DFT results

| Crystal | Space group | Case | Functional | Remark | ε(2+/0) − Ev [eV] | Ec − ε(2+/0) [eV] |
|---|---|---|---|---|---|---|
| Bi7Nb3O18 | P1, triclinic | V_O, on the 1a site, fractional coordinates 0.31, 0.47, 0.93 | r²SCAN with HSE06 band edges | further charges may be stable | 2.55 | 0.70 |